{"compound": "Ag-In-Sn compound AgInSn", "space_group": "F4̄3m, cubic", "method": "r2SCAN meta-GGA", "density of states within about 0.2 eV of the Fermi level [states/eV per atom]": 0.378, "mean Fermi velocity [10⁵ m/s]": 12.06, "shear modulus (Hill average) [GPa]": 13.35, "Young's modulus (Hill average) [GPa]": 37.39, "elastic constant C11 [GPa]": 77.33, "elastic constant C12 [GPa]": 54.67}